DFT results

crystal	space group	case	functional	net spin moment [μB per atom]
ordered CsVI1.5Br1.5	P-6m2	(1,1) superlattice	RPBE	0.6